We ran r2SCAN + one-dimensional multiphonon theory with HSE06 coupling on the vacancy-N pair (V_Ga–N_O) in beta-Ga2O3 (on the Ga site with 4 O neighbours at a mean 1.84 Å and the O site with 3 Ga neighbours at a mean 1.87 Å, net spin 0 μB at charge +2 and 1 μB at charge +1) (remark: one charge is never the lowest (negative U); the same atoms are lower as another defect; it has rearranged away from the named sites; the host also self-traps holes; the repulsion is overstated; depends on where the coupling is taken; such values missed their lab check badly, and real capture can be far faster) and found that its direct multiphonon capture cross-section at 300 K (hole capture at charge +1) is 1.8e-20 cm².

When the vacancy-Ba pair (V_O–Ba_Hf) in m-HfO2 (on the O site with 3 Hf neighbours at a mean 2.08 Å, net spin 1 μB at charge +1 and 0 μB at charge 0) is calculated with HISS + one-dimensional multiphonon theory with HSE06 coupling (remark: one charge is never the lowest (negative U); the host also self-traps holes; near or past the s-wave limit, so it only shows fast capture; such values missed their lab check badly, and real capture can be far faster), the direct multiphonon capture cross-section at 300 K (hole capture at charge 0) is 7.4e-14 cm².

We ran DD-r2SCAN + one-dimensional multiphonon theory with HSE06 coupling on the C-C pair (C_i–C_i) in 4H-SiC (net spin 1 μB at charge +1 and 0 μB at charge 0) (remark: other routes probably dominate; such values missed their lab check badly, and real capture can be far faster) and found that its direct multiphonon capture cross-section at 300 K (electron capture at charge +1) is 7.7e-24 cm².